Computed values

crystal, symmetry, case, method, remark, result
"P replacing Si at the CoSi2(111)/w-AlN(000-1) coincidence interface (Si-terminated CoSi2, N-terminated AlN)", -, "site of lowest segregation energy, one solute atom per 1.10 nm², near-coincidence match of 9:13 surface cells, in-plane rotation 13.9°, misfit accommodated by straining AlN 0.7% and 0.7%", r²SCAN, "an idealized interface, with no sites tried inside the AlN", nearest Co neighbour distance from the P solute 2.14 angstrom; nearest Si neighbour distance from the P solute 2.31 angstrom; net Bader charge of the P solute -0.74 e; V_Voronoi of the P solute 13.2 Å³
gas-phase reaction MoO2I2 + HN(CH3)2 → MoO2(N(CH3)2)I + HI, -, -, ωB97X-D3(BJ), -, distance between the newly bonded Mo and N atoms in the first product 1.89 angstrom; BO_Mayer(Mo–N) of the new bond in product 1 1.06; partial atomic charge (Hirshfeld) on Mo in product 1 0.81 e; length of the new hydrogen–iodine bond in the second reaction product 1.61 angstrom; Mayer bond order of the second product's new hydrogen–iodine bond 0.99
zinc-blende SiGe, No. 216, "substitutional P impurity at the Ge site, an ordered alloy, charge +1, Td symmetry, local vibrational mode: the 2nd highest of 2, degenerate, in a phonon gap", PBEsol at r²SCAN's lattice, "its lab check passed, but had no case like this", "ω_harm (64-site cell, 1 k-point) 243 cm-1"
Si2CN4, No. 41, substitutional Zn impurity at the Si site, HSE, this charge state isn't settled, d_NN(Zn–N) at q = +4 1.83 angstrom; off-center displacement of Zn (charge state +4) 1.72 angstrom; d_NN(Zn–N) at q = +3 1.85 angstrom; off-center displacement of Zn (charge state +3) 1.69 angstrom; d_NN(Zn–N) at q = +2 1.84 angstrom; off-center displacement of Zn (charge state +2) 1.57 angstrom
amorphous indium gallium zinc oxide with an atomic ratio of In:Ga:Zn = 1:3:2, -, hydroxyl's O at interstitial H (charge +1), r²SCAN, such values missed their lab check; a learned potential made the glass; some sites include a lasting rearrangement of the glass, "¹⁷O C_Q magnitude (mean of the 3 sites with 1 Ga and 2 Zn neighbors) 4.15 MHz; ¹⁷O C_Q magnitude (mean of the 6 sites with 1 In and 1 Ga neighbors) 6.31 MHz; ¹⁷O quadrupole coupling constant magnitude C_Q averaged over the 4 sites where the ¹⁷O bonds to 1 In, 1 Ga and 1 Zn 5.80 MHz; ¹⁷O C_Q magnitude (mean of the 3 sites with 1 In and 1 Zn neighbors) 5.84 MHz; ¹⁷O C_Q magnitude (mean of the 5 sites with 1 In and 2 Zn neighbors) 5.22 MHz"
Ta_6 on clean rutile TiO2(110), -, "most stable configuration found, no reaction with the surface", HSE06+D3(BJ)//r²SCAN+rVV10, the same calculation in r2SCAN+rVV10 missed its lab check; rests on an intact structure that is metastable against reacting with the surface; the program warned about an electronic state; depends on the slab's thickness, "binding energy per atom relative to isolated adatoms (positive = bound) 1.41 eV; E_bind per atom, free-atom reference (positive = stable) 6.54 eV; binding energy relative to separate adsorbed clusters of 4 and 2 atoms (positive if bound) 1.15 eV"
cristobalite-like GeSe2, No. 122, substitutional Pd impurity at the Ge site, DD-RSH-CAM, a charge may not be stable, upper limit of the stable charge-state range 3 e; minimum stable charge state -3 e
near-interface V_N–F defect in the HfO2/GaN(0001) stack, -, "depth 1.5 Å in the GaN, Ga-polar (0001) face against HfO2, interface 1", HSE, one site in one model; its depth differs with its charge, "total spin moment in charge state 0 0.00 μB; shortest interatomic distance from the F atom to a bonded neighbour, Ga, charge state 0 1.966 angstrom; q_IAO(F), charge state 0 -0.43 e"
aqueous oxidation of the Si-Si bond of Si(OH)3-SiH2CH3 (a cluster model of carbon-doped silicon) by HO2⁻, -, "3 more waters included explicitly, 1 mol dm⁻³ etchant, oxidation proceeds stepwise", PBE0-D3(BJ)/SMD//B3LYP-D4, this method missed its lab check, "complexation free energy at 25 °C (reactant complex minus separated reactants) -15.9 kJ mol⁻¹; Gibbs free energy change at 25 °C from the separated reactants to transition state 1 (Si-O bond-forming step) 31.4 kJ mol⁻¹; ΔG_IM relative to the sum of the isolated reactants (adduct intermediate, T = 25 °C) 10.4 kJ mol⁻¹; relative Gibbs energy of TS2 at 25 °C (forming Si-O, breaking Si-Si and O-O, transferring H, separated reactants = 0) 26.1 kJ mol⁻¹; Gibbs free energy of the product complex relative to the separated reactants at 25 °C -549.9 kJ mol⁻¹"
bare p(2x2) Ge(100) slab with buckled Ge–Ge dimers, -, "band of the rock of CH3 bonded to N (the 3rd highest in wavenumber of 4 such; one mode per cell) at the reacting site after the step SiMe3(NMe2) → SiMe3* + NMe2*, supercell cross-section 1.3 nm²", rev-vdW-DF2, the product may have lower forms, harm. freq. 1070 cm-1
HfO2, No. 29, "complex formed by a substitutional C impurity at the O site and a substitutional La impurity at the Hf site, charge 0, spin 1/2, on the O site with 4 Hf at a mean 2.18 Å, about C1 symmetry, nucleus: Hf with 6 O at 1.99 to 2.30 Å and 1 C at 2.17 Å, 2.17 Å from the atom with the most spin", PBEsol on HSE06 geometries, the electron may be partly the host's own, Voronoi atomic spin population ρ 0.025 electrons
ZrB2, No. 191, Na at an interstitial site, RPBE on r²SCAN geometries, not checked against measurements; may not be converged with the cell's size, solution energy of Na relative to bulk Na 11.70 eV